Within LAK, Nb_Hf in an amorphous HfO₂/amorphous SiO₂ stack between TiN(001) electrodes with 1.7 excess O per nm² (site 2.6 Å from the electrode's outer plane (interface 1, amorphous HfO₂), 1 N + 6 O neighbours, 8.6×10¹³ /cm²) (remark: one site in one model) is found to have a number of electrons donated to the metal gate by the defect, Bader partitioning of -0.02 and a Bader partial charge of Nb of 2.48 e.

Within r²SCAN, oxygen vacancy in TiN(001)/m-HfO₂(010)/TiN(001) stack with 7.5 extra O atoms per nm² (4-fold Hf-coordinated site in m-HfO₂, 4.5 Å from the electrode's outermost plane at interface 2, 9.4×10¹³ cm⁻²) (remark: one site in one model) is found to have a number of electrons donated to the metal gate by the defect, Bader partitioning of 0.76 and a shortest Hf–Hf interatomic distance across the vacancy of 3.61 Å.